Calculations on NbRuSi (space group P6̄m2, hexagonal) (biaxially strained by +3% in the (101̄0) plane) with PET-OMat-S (machine-learned potential) (remark: without LO-TO splitting) yield a highest phonon wavenumber at q = 0 (without LO–TO splitting) of 365 cm^-1.